Compound  Theory  Remark  Result
TiSi on Si(110), with segregated H  r²SCAN  -  interfacial energy 1.33 J/m^2
orthorhombic SrZnO$_2$(100) with a monoclinic NbSb$_2$(001) overlayer  r²SCAN+rVV10 with HSE06 band edges  this method failed a lab check: a barrier's change between two metals on one substrate  n-type SBH 1.65 eV; p-type SBH 2.20 eV
AlAs0.6875Sb0.3125/In0.25Al0.5625Ga0.1875As on InP(001)  HSE06 + spin-orbit coupling  -  barrier height for electrons going from AlAs$_{0.6875}$Sb$_{0.3125}$ to In$_{0.25}$Al$_{0.5625}$Ga$_{0.1875}$As -0.152 eV; barrier height for holes going from AlAs$_{0.6875}$Sb$_{0.3125}$ to In$_{0.25}$Al$_{0.5625}$Ga$_{0.1875}$As 0.115 eV; computed bandgap of AlAs$_{0.6875}$Sb$_{0.3125}$ 1.523 eV; computed bandgap of In$_{0.25}$Al$_{0.5625}$Ga$_{0.1875}$As 1.487 eV
C40 TaGe$_2$(10-10)/chalcopyrite CuAlTe$_2$(110) junction  r²SCAN+rVV10  -  closest atomic contact across the interface 2.38 Å; interfacial dipole shift -0.57 eV